| Compound | Space group | Functional | Energy of mixing from In2GaBAs4 and Al2GaBAs4 in the Pmm2 structure [meV/atom] |
|---|---|---|---|
| AlInGaBAs4 | Pm | r²SCAN+rVV10 | 3.575 |